Calculated properties

crystal & case & method & remark & result \\
\hline
amorphous SiO2 containing 1.4 free OH per nm² & ligand transfer O* + Hhfac → O-H* + hfac*, which hands hfac to a top Si atom (originally bonded to 4 O), 1.45 nm^2 surface supercell & RPBE//r2SCAN+rVV10 & not checked against measurements; another Si also takes a fifth neighbour, which the equation doesn't show; one patch of a glass that a learned potential made; the site is in a strained three-membered ring; the surface is metastable, as it has a lower form & ΔE_rxn (reactants at infinite separation → product, lowest-energy surface found) 0.03 eV \\
Si(110) covered by 1 ML H (one per top Si atom) & etch step (*Si)(*SiH)Si(OH)2 + OH(g) → Si-O-Si, with the radical bridging the two atoms whose bond has parted (OH• breaking the Si-Si chain bond; once the site has reacted with 1 H2O), 1.25 nm^2 surface supercell & HSE06-D3(BJ)//r2SCAN+rVV10 & not checked against measurements; its electronic state is in doubt & reaction energy from the separated reactants to the product -2.35 eV \\
ZnF2(110) with one added ZnF2 unit & ligand transfer F* + TiCl4 → Cl* + TiFCl3, which hands Cl to the added Zn atom (originally bonded to 5 F), 1.65 nm² cell & HSE06-D3(BJ)//r2SCAN+rVV10 & not checked against measurements; the product has a lower form & energy of the separated products relative to the most strongly bound state found 1.61 eV \\
*CHCCCHO → *CHCCCO + *H over Ir(100) & - & r2SCAN+rVV10//rev-vdW-DF2 & not checked against measurements & ΔE_rxn (species adsorbed separately) -0.11 eV \\
the reaction ZrBr2* + H* → ZrBr* + HBr* on Al-terminated D023-ZrAl3(110) & - & rev-vdW-DF2 & this method puts whole depositions too far uphill & ΔE_rxn (species adsorbed separately) 2.00 eV \\
amorphous As2Se3 & reaction As-Se + HCl → As-Cl + H-Se of one molecule with one As-Se bond, at one 2.42 Å bond picked as typical, with the attacked As bonded to 3 Se, and the leaving Se to 2 As at an angle of 100° to the bond & r2SCAN on r2SCAN+rVV10 geometries & the same calculation in r2SCAN+rVV10 missed its lab check on reaction energies; a learned potential made the glass & product-state energy with the free molecule plus empty glass as the zero of energy (negative = more stable) 0.59 eV \\
CH2CCN* → CH2CC* + N*, Al/Cu-terminated θ-CuAl2(101) & - & r2SCAN+rVV10//rev-vdW-DF2 & not checked against measurements; the surface itself rearranges & ΔE_rxn (species adsorbed separately) -0.67 eV \\
otherwise clean InSb(110) surface & reaction C2H5* → H* + C2H4(g) (β-hydride elimination; the group's β H atom goes to a surface Sb atom that is three or more bonds from its site) at two bonded surface atoms (In-C2H5 and bare Sb), periodic surface cell, 1.80 nm² & rev-vdW-DF2//r2SCAN+rVV10 & not checked against measurements; the initial surface has a lower form & E_rxn to fully separated products 1.48 eV; energy of reaction to the separated products, best of the sites examined 1.19 eV; surface reaction energy excluding product desorption 1.38 eV \\
reaction HCOOH* → HCO* + OH* on Ru(0001) precovered with 2.9 tmm per nm² & 1.02 nm² cell, tmm: trimethylenemethane & RPBE//rev-vdW-DF2 & not checked against measurements; an adsorbed state may be short-lived & ΔE_rxn (species adsorbed separately) -0.14 eV \\
a-Ga2O3 & reaction Ga-O + HF → Ga-F + H-O of one molecule with one Ga-O bond, a single 1.78 Å bond, picked for its low product energy, between the attacked Ga (bound to 4 O) and the leaving O (bound to 2 Ga, bond angle 140°) & rev-vdW-DF2 on r2SCAN+rVV10 geometries & the same calculation in r2SCAN+rVV10 missed its lab check on reaction energies; a learned potential made the glass; other bonds change too; the search is unsure in glasses with a metal; the molecule falls apart with no barrier; the attacked bond doesn't fully break & product-state energy with the free molecule plus empty glass as the zero of energy (negative = more stable) -1.54 eV \\
OH(ads) → H(ads) + O(ads) on Rh(211) at 7.5 nm⁻² C precoverage & cell cross-section 1.07 nm^2 & optB88-vdW//rev-vdW-DF2 & not checked against measurements; the surface itself rearranges; the search may have missed a lower arrangement of the layer; may include a further rebuilding of the surface & ΔE_rxn (species adsorbed separately) 0.15 eV \\
the reaction AlH(CH3)F* → AlH(CH3)* + F* on Al/Ru-terminated RuAl(110) & - & r2SCAN+rVV10//rev-vdW-DF2 & this method puts whole depositions too far uphill; the slab's lower magnetic state isn't used & ΔE_rxn (species adsorbed separately) 0.51 eV \\
SnF4(001) & ligand transfer F* + TiCl4 → Cl* + TiFCl3, which hands Cl to a top Sn atom (originally bonded to 6 F; already with 2 Cl in place of as many F), 1.65 nm² cell & HSE06-D3(BJ)//r2SCAN+rVV10 & not checked against measurements; a state may be metastable & net reaction energy including product desorption, relative to the separated reactants, for the lowest-energy surface form found -0.06 eV \\
MoO2NBr* → MoO2Br* + N* on the Mo/N-terminated β-Mo2N(001) surface & - & rev-vdW-DF2 & this method puts whole depositions too far uphill & ΔE_rxn (species adsorbed separately) -0.29 eV \\
a-La2Si2O7 & reaction Si-O + H2 → Si-H + H-O of one molecule with one Si-O bond, one typical bond, r(Si–O) = 1.61 Å, CN(attacked Si) = 4 O, CN(leaving O) = 1 Si + 2 La, θ at O = 100°, 143° relative to the bond & PBE0-D3(BJ) on r2SCAN+rVV10 geometries & the same calculation in r2SCAN+rVV10 missed its lab check on reaction energies; a learned potential made the glass; other bonds change too; the search is unsure in glasses with a metal; the attacked bond doesn't fully break & product-state energy with the free molecule plus empty glass as the zero of energy (negative = more stable) 1.05 eV \\
H atom transfer from adsorbed CH3CH(CH3)NH2 to the Al-terminated NiAl(100) surface, leaving CH3CH(CH3)NH* & - & rev-vdW-DF2 & not checked against measurements & ΔE_rxn (species adsorbed separately) -0.97 eV \\
the reaction PtI2* → PtI* + I* on Pt(111) & - & rev-vdW-DF2 & this method puts whole depositions too far uphill & ΔE_rxn (species adsorbed separately) 0.00 eV \\
Ni(CO)3* dissociation to Ni(CO)2* + CO* on Ni2Al3(10-11)-Al & - & rev-vdW-DF2 & this method puts whole depositions too far uphill; a bond is so stretched that an adsorbate may be little more than its pieces & ΔE_rxn (species adsorbed separately) -0.75 eV \\
CHCHCC(ads) → C2H2(ads) + C2(ads) on η2-phase CuAl(001), Al/Cu-terminated, Miller indices referred to axes b < c < a & - & RPBE//rev-vdW-DF2 & not checked against measurements & ΔE_rxn (species adsorbed separately) 0.51 eV \\
Ge(111) with a monolayer of H (one on each outermost Ge atom) & etch step (*Ge)GeH2Cl → *GeCl + GeH2(g) (GeH2 leaving), supercell cross-section 1.25 nm² & HSE06-D3(BJ)//r2SCAN+rVV10 with a CCSD(T) cluster correction & r2SCAN+rVV10 missed its lab check on desorption & reaction energy (products separated) 2.23 eV \\
hydrogenated amorphous silicon-carbon alloy (a-SiC:H) with 42 at.% H (model composition Si40C44H60) & reaction Si-Si + CH3OH → Si-OCH3 + H-Si of one molecule with one Si-Si bond, at one 2.4 Å Si–Si bond chosen for both a low-energy transition state and a low-energy product, with the attacked Si bonded to 3 C and 1 Si and the leaving Si bonded to 3 C and 1 Si at 96°, 101° and 118° to the bond & PBE0-D3(BJ) on r2SCAN+rVV10 geometries & the same calculation in r2SCAN+rVV10 missed its lab check on reaction energies; the glass is a bond-switching model & product-state energy with the free molecule plus empty glass as the zero of energy (negative = more stable) -0.43 eV \\
hydroxylated monoclinic-phase HfO2(-111) slab with 2.3 on-top OH, 2.3 bridging OH and 2.3 H2O per nm² & reaction O-H* + GaMe3 → O-GaMe2* + CH4 (first ligand exchange), periodic surface cell, 1.31 nm² & RPBE//r2SCAN+rVV10 & not checked against measurements & E_rxn (separated products vs. separated reactants) -1.32 eV; energy of the separated products relative to the separated reactants, at the best site found -1.37 eV; energy change from separated reactants to products still adsorbed on the surface -1.16 eV; energy required to desorb the gaseous product -0.16 eV \\
SiH3Cl* scission to SiH2Cl* + H* over Ni-terminated δ-phase Ni2Si (100) (lattice axes b < a < c) carrying 2.9 preadsorbed PF3 per nm² & cell cross-section 1.05 nm^2 & r2SCAN+rVV10//rev-vdW-DF2 & not checked against measurements; an adsorbed state may be short-lived; it may split as it lands; the layer rearranges into a higher form than its reference, and a lower one may exist & ΔE_rxn (species adsorbed separately) -0.49 eV \\
Si0.5Ge0.5(100)-2×1 with one Cl saturating the dangling bond of each dimer atom & etch step (*Si)GeCl3 + *Ge-Cl → *Si + *Ge + GeCl4(g) (GeCl4 leaving, with a neighbour's Cl; once the site has reacted with 2 Cl2), at the Ge that starts bonded to Cl at 2.18, Cl at 2.18, Cl at 2.19, Cl at 2.78 and Si at 2.53 Å, whose 2.53 Å bond breaks, 1.22 nm² cell & HSE06-D3(BJ)//r2SCAN+rVV10 with a ωB97M-V cluster correction & r2SCAN+rVV10 missed its lab check on desorption; includes the strain of a crowded layer; may include the relief of strain in an etched pit; one random arrangement of the alloy & reaction energy (products separated) -0.23 eV; E_des of the gaseous product 0.31 eV \\
surface step H2* → 2 H* over the Si-terminated (112) facet of the tetragonal polymorph of WSi2 carrying 9.6 N per nm² & cell cross-section 1.24 nm^2 & RPBE//rev-vdW-DF2 & not checked against measurements; the surface itself rearranges; the layer rearranges into a lower form than its reference; the layer has a lower arrangement that the search missed; may include a further rebuilding of the surface & ΔE_rxn (species adsorbed separately) -2.48 eV \\
the reaction Hf(CH3)* → Hf(CH2)* + H* on Hf/N-terminated HfN(100) & - & rev-vdW-DF2 & this method puts whole depositions too far uphill & ΔE_rxn (species adsorbed separately) -0.10 eV \\
amorphous GeS2 & reaction Ge-S + H2 → Ge-H + H-S of one molecule with one Ge-S bond, at one 2.26 Å bond picked as typical, with the attacked Ge bonded to 4 S, and the leaving S to 2 Ge at an angle of 82° to the bond & PBE0-D3(BJ) on r2SCAN+rVV10 geometries & the same calculation in r2SCAN+rVV10 missed its lab check on reaction energies; a learned potential made the glass & product-state energy with the free molecule plus empty glass as the zero of energy (negative = more stable) 0.23 eV \\
the reaction SiCl2N(CH3)2* → N(CH3)2* + SiCl2* on Ni/Si-terminated NiSi(010) (axes b < a < c) & - & rev-vdW-DF2 & not checked against measurements & ΔE_rxn (species adsorbed separately) -0.32 eV \\
MgF2(110) & ligand transfer F* + SiCl3(CH3) → Cl* + SiFCl2(CH3), which hands Cl to a top Mg atom (originally bonded to 5 F), 1.58 nm² cell & r2SCAN+rVV10 & not checked against measurements; the ligand ends on another atom & reaction energy at infinite separation of both reactants and products -0.17 eV; E_des(product) 0.53 eV \\
a-CaMgSi2O6 & reaction Ca-O + H2 → Ca-H + H-O of one molecule with one Ca-O bond, one 2.33-Å bond chosen as typical, the Ca under attack bonded to 8 O, the departing O to 1 Si, 1 Mg and 2 Ca at 84°, 91° and 140° to that bond & rev-vdW-DF2 on r2SCAN+rVV10 geometries & the same calculation in r2SCAN+rVV10 missed its lab check on reaction energies; a learned potential made the glass; other bonds change too; the search is unsure in glasses with a metal & product-state energy with the free molecule plus empty glass as the zero of energy (negative = more stable) 1.96 eV \\
reaction AlH(CH3)2* → AlH(CH3)* + CH3* on Al-terminated γ-TiAl(110) precovered with 7.3 Br per nm² & cell cross-section 1.37 nm^2 & optB88-vdW//rev-vdW-DF2 & this method puts whole depositions too far uphill; the surface itself rearranges; the layer rearranges into a lower form than its reference; an adsorbed state may be short-lived; the layer has a lower arrangement that the search missed; may include a further rebuilding of the surface & ΔE_rxn (species adsorbed separately) -0.18 eV \\
N–O bond cleavage in adsorbed NO, leaving N* and O*, on Ti5Si3(0001) with mixed Si/Ti termination & - & optB88-vdW//rev-vdW-DF2 & not checked against measurements; the program warned about an electronic state; an adsorbed atom has sunk below the surface & ΔE_rxn (species adsorbed separately) -6.61 eV \\